Br2PtSe6 (No. 2) was studied in DFT (PBEsol), where its average electron effective mass equals 0.90 mₑ.

Within DFT (PBEsol), LiLuSi2O6 (R-3) is found to have an average electron effective mass of 0.58 mₑ.